DFT results

When neutral V_Ga in tetragonal Mg2InGa (P4/mmm) (32-atom cell) is calculated with r2SCAN meta-GGA, the avg. 1NN radial relaxation around the defect (+ outward, − inward) is -0.019 Å and the maximum displacement of a host atom from its unrelaxed position is 0.147 Å.